Computed values

With harmonic transition-state theory on rev-vdW-DF2, we obtain for the reaction Al(dmap)(CH3)2* → Al(dmap)(CH3)* + CH3* on Al-terminated NiAl(100) (dmap: 1-dimethylamino-2-propoxide) (remark: this method missed its lab check on barriers; no saddle, as the path falls straight to the products) a log10 of the forward rate constant in s⁻¹ at 200 °C of 12.7, a log10 of the forward rate constant in s⁻¹ at 300 °C of 12.7, a log10 of the forward rate constant in s⁻¹ at 400 °C of 12.7, a log10 of the reverse rate constant in s⁻¹ at 300 °C, per site at unit coverages of 7.5 and a log10 of the probability of reaction per surface impingement from the gas at 300 °C of 0.0.

With harmonic transition-state theory on r2SCAN+rVV10//rev-vdW-DF2, we obtain for the reaction CH3CH* + O* → CH3C* + OH* on the Rh(100) surface (remark: the same calculation in rev-vdW-DF2 missed its lab check on barriers) a base-10 logarithm of the per-site forward rate constant in s⁻¹ at 200 °C and unit coverages of 4.5, a base-10 logarithm of the per-site forward rate constant in s⁻¹ at 300 °C and unit coverages of 5.9, a base-10 logarithm of the per-site forward rate constant in s⁻¹ at 400 °C and unit coverages of 6.9 and a log10 of the reverse rate constant in s⁻¹ at 300 °C, per site at unit coverages of -1.0.

With harmonic transition-state theory on RPBE//rev-vdW-DF2, we obtain for the elementary step Rh(CH2CHCH2)(CO)2* → Rh(CH2CHCH2)(CO)* + CO* on RhAl(110) (Al/Rh termination) precovered with 7.9 H per nm² (1.01 nm² cell) (remark: may be too fast, as any rise to the separated fragments isn't counted) a log10 of the forward rate constant in s⁻¹ at 200 °C of 9.0, a log10 of the forward rate constant in s⁻¹ at 300 °C of 9.7, a log10 of the forward rate constant in s⁻¹ at 400 °C of 10.2 and a log₁₀ of the reaction probability per gas-surface collision at 300 °C, without blocking by the layer of -4.1.

Calculations on the reaction SiH2I2* → SiH2I* + I* on Ni-terminated δ-Ni2Si(100) (axes b < a < c) precovered with 5.7 CO per nm² (1.05 nm² cell) with harmonic transition-state theory on rev-vdW-DF2 (remark: this method missed its lab check on clean surfaces' barriers; the layer rearranges into a higher form than its reference, and a lower one may exist; it may split as it lands) yield a log10 of the forward rate constant in s⁻¹ at 200 °C of 7.4, a log10 of the forward rate constant in s⁻¹ at 300 °C of 8.3 and a log10 of the forward rate constant in s⁻¹ at 400 °C of 9.0.

Calculations on CH3C(CH3)CH3* → CH3C(CH2)CH3* + H* on Hf/N-terminated HfN(100) with harmonic transition-state theory on r2SCAN+rVV10//rev-vdW-DF2 (remark: the same calculation in rev-vdW-DF2 missed its lab check on barriers) yield a log10 of the forward rate constant in s⁻¹ at 200 °C of -1.3, a log10 of the forward rate constant in s⁻¹ at 300 °C of 1.3, a log10 of the forward rate constant in s⁻¹ at 400 °C of 3.1 and a log10 of the reverse rate constant in s⁻¹ at 300 °C, per site at unit coverages of 0.0.

With harmonic transition-state theory on r2SCAN+rVV10//rev-vdW-DF2, we obtain for the reaction Ti(N(CH3)2)3(Cp)* → Ti(N(CH3)2)2(Cp)* + N(CH3)2* on Si-terminated TiSi(210) (axes b < c < a) (remark: the same calculation in rev-vdW-DF2 missed its lab check on barriers) a log10 of the forward rate constant in s⁻¹ at 200 °C of 4.5, a log10 of the forward rate constant in s⁻¹ at 300 °C of 5.8, a log10 of the forward rate constant in s⁻¹ at 400 °C of 6.7, a log10 of the reverse rate constant in s⁻¹ at 300 °C, per site at unit coverages of -4.4 and a log10 of the probability of reaction per surface impingement from the gas at 300 °C of -3.0.

Calculations on the reaction cyclo[CH2CH2CH2CH2CH2CH2]* → cyclo[CH2CH2CH2CH2CH2CH]* + H* on Ir(100) with harmonic transition-state theory on RPBE//rev-vdW-DF2 (remark: the reactant is unbound in this method, so this means little) yield a log10 of the forward rate constant in s⁻¹ at 200 °C of 7.4, a log10 of the forward rate constant in s⁻¹ at 300 °C of 8.3 and a log10 of the forward rate constant in s⁻¹ at 400 °C of 8.9.

Calculations on HCOOH* dissociating to CHOH* + O* on Ru(0001) at 1.3 chd/nm² (1.59 nm² cell, chd: 1,3-cyclohexadiene) with harmonic transition-state theory on RPBE//rev-vdW-DF2 (remark: the search may have missed a lower arrangement of the layer) yield a log10 of the forward rate constant in s⁻¹ at 200 °C of 2.9, a log10 of the forward rate constant in s⁻¹ at 300 °C of 4.5 and a log10 of the forward rate constant in s⁻¹ at 400 °C of 5.7.

Calculations on the reaction NbBr5* → NbBr4* + Br* on Si-terminated NbSi2(10-12) precovered with 9.8 H per nm² (1.53 nm² cell) with harmonic transition-state theory on RPBE//rev-vdW-DF2 (remark: the surface itself rearranges; the layer rearranges into a higher form than its reference, and a lower one may exist; it may split as it lands; may be too fast, as any rise to the separated fragments isn't counted; the reactant is unbound in this method, so this means little) yield a log10 of the forward rate constant in s⁻¹ at 200 °C of 11.5, a log10 of the forward rate constant in s⁻¹ at 300 °C of 11.8 and a log10 of the forward rate constant in s⁻¹ at 400 °C of 11.9.

Calculations on the reaction Ti(C6H6)* → Ti* + C6H6* on Si/Ti-terminated C54-TiSi2(131) (axes a < b < c) with harmonic transition-state theory on r2SCAN+rVV10//rev-vdW-DF2 (remark: the same calculation in rev-vdW-DF2 missed its lab check on barriers; a much lower path may exist; only an estimate, as no saddle converged) yield a log10 of the forward rate constant in s⁻¹ at 200 °C of -5.1, a log10 of the forward rate constant in s⁻¹ at 300 °C of -1.9, a log10 of the forward rate constant in s⁻¹ at 400 °C of 0.4 and a log10 of the reverse rate constant in s⁻¹ at 300 °C, per site at unit coverages of 8.0.

With harmonic transition-state theory on RPBE//rev-vdW-DF2, we obtain for Mo((CH3)3CN)2(N(CH3)2)2* dissociating to Mo((CH3)3CN)2(N(CH3)2)* + N(CH3)2* on Mo(110) with θ(B) = 24.0 nm⁻² (1.75 nm² cell) (remark: the search may have missed a lower arrangement of the layer; may be too fast, as any rise to the separated fragments isn't counted) a log10 of the forward rate constant in s⁻¹ at 200 °C of 10.3, a log10 of the forward rate constant in s⁻¹ at 300 °C of 10.8, a log10 of the forward rate constant in s⁻¹ at 400 °C of 11.2 and a log10 of the probability of reaction per surface impingement from the gas at 300 °C of -11.0.

With harmonic transition-state theory on rev-vdW-DF2, we obtain for H elimination from adsorbed cyclo[CH(SiH3)CHCHCHCH] to adsorbed cyclo[CH(SiH2)CHCHCHCH] plus adsorbed H on the Si-terminated Mo5Si3(110) surface (remark: this method missed its lab check on barriers; it probably has a faster way to split; no saddle was found on the path) a log10 of the forward rate constant in s⁻¹ at 200 °C of 11.6, a log10 of the forward rate constant in s⁻¹ at 300 °C of 11.9, a log10 of the forward rate constant in s⁻¹ at 400 °C of 12.2, a log10 of the reverse rate constant in s⁻¹ at 300 °C, per site at unit coverages of 4.4 and a log10 of the probability of reaction per surface impingement from the gas at 300 °C of 0.0.

With harmonic transition-state theory on r2SCAN+rVV10//rev-vdW-DF2, we obtain for the reaction HI* → H* + I* on Si-terminated NiSi2(111) precovered with 6.9 I per nm² (1.15 nm² cell) (remark: the same calculation in rev-vdW-DF2 missed its lab check on clean surfaces' barriers; an adsorbed state may be short-lived) a log10 of the forward rate constant in s⁻¹ at 200 °C of 7.0, a log10 of the forward rate constant in s⁻¹ at 300 °C of 7.9 and a log10 of the forward rate constant in s⁻¹ at 400 °C of 8.6.

With harmonic transition-state theory on optB88-vdW//rev-vdW-DF2, we obtain for the surface step ZrCl4* + SiCl3* → ZrCl3* + SiCl4* at the Si-terminated (021) surface of ZrSi2 (axes c < a < b) (remark: the same calculation in rev-vdW-DF2 missed its lab check on barriers; close to its periodic image, so may depend on the cell's size; a lower path, on which other bonds change too, may exist; further bonds break past the saddle) a base-10 logarithm of the per-site forward rate constant in s⁻¹ at 200 °C and unit coverages of -3.4, a base-10 logarithm of the per-site forward rate constant in s⁻¹ at 300 °C and unit coverages of -0.5, a base-10 logarithm of the per-site forward rate constant in s⁻¹ at 400 °C and unit coverages of 1.4 and a log10 of the reverse rate constant in s⁻¹ at 300 °C, per site at unit coverages of 7.3.

With harmonic transition-state theory on r2SCAN+rVV10//rev-vdW-DF2, we obtain for the reaction SiCl2F2* → SiCl2F* + F* on Ni/Si-terminated NiSi(010) (axes b < a < c) (remark: the same calculation in rev-vdW-DF2 missed its lab check on barriers; the path may rise further; only an estimate, as no saddle converged) a log10 of the forward rate constant in s⁻¹ at 200 °C of 3.6, a log10 of the forward rate constant in s⁻¹ at 300 °C of 5.1, a log10 of the forward rate constant in s⁻¹ at 400 °C of 6.2, a log10 of the reverse rate constant in s⁻¹ at 300 °C, per site at unit coverages of -4.4 and a log10 of the probability of reaction per surface impingement from the gas at 300 °C of -7.9.

With harmonic transition-state theory on optB88-vdW//rev-vdW-DF2, we obtain for the reaction acac* → CH3C(O)CHC(CH2)O* + H* on Al/Cu-terminated θ-CuAl2(101) (acac: acetylacetonate) (remark: the same calculation in rev-vdW-DF2 missed its lab check on barriers) a log10 of the forward rate constant in s⁻¹ at 200 °C of 2.5, a log10 of the forward rate constant in s⁻¹ at 300 °C of 4.1, a log10 of the forward rate constant in s⁻¹ at 400 °C of 5.3 and a log10 of the reverse rate constant in s⁻¹ at 300 °C, per site at unit coverages of 6.0.

With harmonic transition-state theory on r2SCAN+rVV10//rev-vdW-DF2, we obtain for the Al(CH3)2–Br bond-breaking step Al(CH3)2Br* → Al(CH3)2* + Br* on Al-terminated D023-ZrAl3(110) (remark: the same calculation in rev-vdW-DF2 missed its lab check on barriers) a log10 of the forward rate constant in s⁻¹ at 200 °C of 11.8, a log10 of the forward rate constant in s⁻¹ at 300 °C of 11.9, a log10 of the forward rate constant in s⁻¹ at 400 °C of 11.9, a log10 of the reverse rate constant in s⁻¹ at 300 °C, per site at unit coverages of 11.3 and a log10 of the probability of reaction per surface impingement from the gas at 300 °C of 0.0.

Calculations on the reaction SiH2I2* → SiH2I* + I* on Ru/Si-terminated CsCl-type RuSi(110) precovered with 12.3 O per nm² (0.97 nm² cell) with harmonic transition-state theory on r2SCAN+rVV10//rev-vdW-DF2 (remark: the same calculation in rev-vdW-DF2 missed its lab check on clean surfaces' barriers; the surface itself rearranges; the layer rearranges into a lower form than its reference; it may split as it lands; the layer has a lower arrangement that the search missed; counts from the reactant's rearranged layer; the search may have missed a lower arrangement of the layer; may include a further rebuilding of the surface) yield a log10 of the forward rate constant in s⁻¹ at 200 °C of -2.4, a log10 of the forward rate constant in s⁻¹ at 300 °C of 0.3 and a log10 of the forward rate constant in s⁻¹ at 400 °C of 2.2.

With harmonic transition-state theory on optB88-vdW//rev-vdW-DF2, we obtain for the reaction Ru(C2H5)Cl3* → RuCl3* + C2H5* on Al/Ru-terminated RuAl(110) (remark: the same calculation in rev-vdW-DF2 missed its lab check on barriers; further bonds break past the saddle) a log10 of the forward rate constant in s⁻¹ at 200 °C of 6.9, a log10 of the forward rate constant in s⁻¹ at 300 °C of 8.0, a log10 of the forward rate constant in s⁻¹ at 400 °C of 8.7 and a log10 of the reverse rate constant in s⁻¹ at 300 °C, per site at unit coverages of 11.8.

With harmonic transition-state theory on optB88-vdW//rev-vdW-DF2, we obtain for the reaction MoO2Br2* → MoOBr2* + O* on Si-terminated tetragonal MoSi2(112) precovered with 6.5 CH3 per nm² (1.24 nm² cell) (remark: the same calculation in rev-vdW-DF2 missed its lab check on clean surfaces' barriers; the surface itself rearranges; the layer rearranges into a higher form than its reference, and a lower one may exist; it may split as it lands; the layer has a lower arrangement that the search missed; the saddle has no imaginary mode on a rigid slab; may include a further rebuilding of the surface; may be too fast, as any rise to the separated fragments isn't counted) a log10 of the forward rate constant in s⁻¹ at 200 °C of 8.6, a log10 of the forward rate constant in s⁻¹ at 300 °C of 9.3 and a log10 of the forward rate constant in s⁻¹ at 400 °C of 9.8.

Calculations on the reaction Mo(cyclo[CCHCHCHCH])* → Mo* + cyclo[CCHCHCHCH]* on Mo/N-terminated β-Mo2N(001) with harmonic transition-state theory on optB88-vdW//rev-vdW-DF2 (remark: the same calculation in rev-vdW-DF2 missed its lab check on barriers; DFT didn't follow the whole path) yield a log10 of the forward rate constant in s⁻¹ at 200 °C of -1.3, a log10 of the forward rate constant in s⁻¹ at 300 °C of 1.3, a log10 of the forward rate constant in s⁻¹ at 400 °C of 3.2 and a log10 of the reverse rate constant in s⁻¹ at 300 °C, per site at unit coverages of 5.5.

With harmonic transition-state theory on r2SCAN+rVV10//rev-vdW-DF2, we obtain for the reaction Si3H8* → SiH3SiH2* + SiH3* on Si-terminated Mo3Si(110) precovered with 3.7 N(CH3)2 per nm² (1.35 nm² cell) (remark: the same calculation in rev-vdW-DF2 missed its lab check on clean surfaces' barriers; the layer rearranges into a higher form than its reference, and a lower one may exist; an adsorbate has partly split; the search may have missed a lower arrangement of the layer) a log10 of the forward rate constant in s⁻¹ at 200 °C of 8.8, a log10 of the forward rate constant in s⁻¹ at 300 °C of 9.5, a log10 of the forward rate constant in s⁻¹ at 400 °C of 10.0 and a log10 of the reverse rate constant in s⁻¹ at 300 °C, per site at unit coverages of 2.5.

With harmonic transition-state theory on rev-vdW-DF2, we obtain for CH3CH2I* → CH3CHI* + H* on Co(0001) (remark: this method missed its lab check on barriers; the path may rise further; only an estimate, as no saddle converged; a reactant or product has no intact minimum; further bonds break past the saddle) a log10 of the forward rate constant in s⁻¹ at 200 °C of 11.9, a log10 of the forward rate constant in s⁻¹ at 300 °C of 11.9, a log10 of the forward rate constant in s⁻¹ at 400 °C of 11.9 and a log10 of the probability of reaction per surface impingement from the gas at 300 °C of 0.0.

Calculations on the reaction acac* → CH3C(CH)O* + CH3CO* on Co/Si-terminated CoSi2(110) (acac: acetylacetonate) with harmonic transition-state theory on rev-vdW-DF2 (remark: this method missed its lab check on barriers) yield a log10 of the forward rate constant in s⁻¹ at 200 °C of 7.5, a log10 of the forward rate constant in s⁻¹ at 300 °C of 8.6, a log10 of the forward rate constant in s⁻¹ at 400 °C of 9.4 and a log10 of the reverse rate constant in s⁻¹ at 300 °C, per site at unit coverages of 6.7.